amorphous In-Ga-Zn oxide (In:Ga:Zn = 1:2:1), Zn atom (bonded to 4 O; 2.95 Å from the defect) at interstitial H (charge -1; as H on metal; nearest metals Ga at 1.6 Å, Zn at 2.1 Å, In at 2.8 Å, Zn at 3.0 Å and Zn at 3.2 Å) | HSE06 on r²SCAN geometries (remark: such values missed their lab check; a learned potential made the glass; usually not the lowest form at this charge) | quadrupole coupling C_Q of ⁶⁷Zn: 15.4 MHz
germanium (Ge), As–vacancy pair (E center) (As_Ge–V_Ge), net spin 0 μB at charge -1 and 1 μB at charge -2 | DD-r²SCAN (remark: the spin is unsure; other motions may carry the capture; depends on the cell's size; such barriers missed their lab check, and real ones can be far lower) | Marcus capture barrier (hole capture at charge -2): 0.93 eV
a single Co adatom on Ru(0001) with Ti in a quarter of its top layer | RPBE (remark: not checked against measurements; the added element's arrangement is assumed) | hopping diffusion barrier in the easiest direction: 0.594 eV
Si4O5N2 on Si(001), O atom (bonded to 2 Si at 1.61 to 1.64 Å with an angle of 152°; 3.4 Å from the defect's centre; 0.6 Å into the amorphous Si4O5N2 from the interface) at an O vacancy with added H (charge +1; 0.1 Å into the Si from the interface) in a stack | HSE06 ΔSCF (remark: atoms' shifts narrowly missed their lab check; one small model of the interface) | core-level O 1s binding-energy shift (relative to the mean line inside the amorphous Si4O5N2 without the defect): -0.04 eV
B- and P-doped silica glass with B:P:Si = 3:2:14 (simulated as Si₂₈B₆P₄O₇₅), reaction P=O + H2 → P(H)-OH of one molecule with one P=O bond, at one 1.45 Å bond picked as typical, with the attacked P bonded to O at 1.45, O at 1.57, O at 1.57 and O at 1.58 Å, and the double bond's O to 1 P | r²SCAN on r²SCAN+rVV10 geometries (remark: barely checked against measurements; the glass is a bond-switching model; probably about 0.2 eV too low, to judge by coupled cluster on molecules) | transition-state energy (relative to the free gas and the empty glass): 2.26 eV | activation barrier (from the molecule's lowest state beside the bond): 2.28 eV
hydroxylated α-Al₂O₃(0001) surface with 15.3 bridging OH groups per nm², band of the Hf-O stretch of OH bonded to Hf (mixed with the motion of the slab's own bonds; 3 modes per cell) at the reacting site before the step O-H* + O-Hf(OH)3* → (O)2Hf(OH)2* + H2O (earlier: HfCl4 binds at O-H and loses Cl as HCl, then H2O replaces the grafted group's Cl with OH, releasing HCl (three times)), 1.4 nm² cell | r²SCAN+rVV10 (remark: not checked against measurements; less sure, as it couples to atoms that were held) | infrared intensity (per cell, field normal to the surface): 61 km/mol
amorphous Ga-Zn-O with Ga:Zn = 1:2, Zn atom (bonded to 3 O; to 4 O without the defect; 2.40 Å from the defect) at an O vacancy with one H 3.8 Å away (charge -1; as H on metal; the missing O was bonded to 2 Ga and 1 Zn; the metals nearest to the vacant site are Zn at 1.7 Å, Ga at 1.8 Å, Zn at 2.1 Å, Zn at 2.4 Å and Zn at 2.8 Å) | LAK on r²SCAN geometries (remark: such values missed their lab check; a learned potential made the glass; metals trap two of the electrons, and in HSE06 such forms are almost never as stable as charge +1) | quadrupole coupling C_Q of ⁶⁷Zn: 47.2 MHz
carborundum (SiC) [No. 216], interstitial N at the Si core of the Lomer edge dislocation, Burgers vector 1/2⟨110⟩, line along ⟨110⟩, glide plane (001), core structure: 5/7 ring, one defect per 12.3 Å of line | r2SCAN meta-GGA (remark: this method missed its lab check in Si; may be much too strong, as the cell's other dislocations add to the shear; the crystal between the cell's cores is strongly sheared) | binding energy to the dislocation (positive if they attract, Fermi level 0.34 eV above the valence band): 4.24 eV | binding energy to the dislocation (positive if they attract, Fermi level 1.66 eV above the valence band): 4.26 eV
amorphous phase of In-Ga-Zn-O with 5:1:6 cation stoichiometry, Ga atom (bonded to 5 O; 3.65 Å from the defect) at an O vacancy (charge +2; the missing O was bonded to 2 In and 2 Zn; nearest metals Zn at 2.2 Å, In at 2.2 Å, Zn at 2.6 Å, In at 2.6 Å and Ga at 3.3 Å) | HSE06 on r²SCAN geometries (remark: such values missed their lab check; a learned potential made the glass) | quadrupole coupling C_Q of ⁷¹Ga: 18.9 MHz
RuO2 [P42/mnm], B trapped at a vacancy of Ru, B next to 3 O, including the vacancy's formation, B taken from B2H6 with release of H2, removed Ru referred to the pure element | PBEsol on rescaled r²SCAN geometries (remark: not checked against measurements; run without spin, though r2SCAN would give the crystal moments) | solution energy (without zero-point energy): -1.14 eV | solution energy (with zero-point energy from r2SCAN): -1.42 eV
Al(Me-amd)(C₂H₅)* → Al(C₂H₅)* + Me-amd* on Al/Ru-terminated RuAl(110), Me-amd: N,N'-dimethylacetamidinate | rev-vdW-DF2 | Al-N distance in the transition state (breaking bond): 2.51 Å | magnitude of the transition state's imaginary frequency (rigid slab): 85 cm-1 | net Bader charge on the adsorbate in the transition state: -0.21 e | zero-point correction to the forward barrier: 0.01 eV
gas-phase proton-transfer reaction SiHCl₂N(CH₃)₂ + HCl → SiCl₃N(CH₃)₂ + H₂ | transition-state theory with Eckart tunneling on CCSD(T)//ωB97X-D3(BJ) (remark: the same calculation in ωB97M-V missed its lab check on rates) | log10 of the rate constant in cm³ molecule⁻¹ s⁻¹ (100 °C, high-pressure limit): -36.5 | log10 of the rate constant in cm³ molecule⁻¹ s⁻¹ (200 °C, high-pressure limit): -31.7 | log10 of the rate constant in cm³ molecule⁻¹ s⁻¹ (300 °C, high-pressure limit): -28.5 | log10 of the rate constant in cm³ molecule⁻¹ s⁻¹ (400 °C, high-pressure limit): -26.2
gallium mononitride (GaN), substitutional As on the N site paired with substitutional B on the Ga site (As_N–B_Ga), charge +1, Cs symmetry, local vibrational mode: the 2nd highest of 7 | r2SCAN meta-GGA | isotope shift of the harmonic wavenumber (¹⁰B in place of ¹¹B at the defect's B): 22.5 cm-1
tantalum(III) nitride (TaN) [No. 187], I trapped at a vacancy of N | r2SCAN meta-GGA (remark: not checked against measurements; the small cell strains the interstitial, raising its energy; the small cell strains the trapped impurity, raising its energy) | log10 of the vacancies per host atom needed to trap half of the I (100 °C): -113.0 | log10 of the vacancies per host atom needed to trap half of the I (400 °C): -62.4 | log10 of the vacancies per host atom needed to trap half of the I (800 °C): -39.0
low quartz (silicon(IV) oxide), substitutional F on the O site paired with substitutional S on the O site (F_O–S_O), charge 0, spin 1/2, about C1 symmetry | DD-PBE0 on HSE06 geometries (remark: this charge is never the stable one) | net spin on all the F atoms: 0.00 electrons | net spin on all the O atoms: 0.26 electrons | net spin on all the S atoms: 0.13 electrons | net spin on all the Si atoms: 0.61 electrons
amorphous In-Ga-Zn oxide (In:Ga:Zn = 1:4:1), O atom (bonded to 1 In and 2 Ga; 3.07 Å from the defect) at an O vacancy with one H 2.5 Å away (charge +1; as H on metal; the missing O was bonded to 3 Ga; the metals nearest to the vacant site are Ga at 1.8 Å, Ga at 2.2 Å, Ga at 2.3 Å, Zn at 2.8 Å and Ga at 3.1 Å) | HSE06 on r²SCAN geometries (remark: such values missed their lab check; a learned potential made the glass) | quadrupole coupling C_Q of ¹⁷O: 6.07 MHz